DFT-PBEsol gives Fr₂RbLuF₆ [No. 225] (remark: doubtful: two programs disagree under PBEsol) a m_h* (harmonic average over directions) of 5.805 m_e.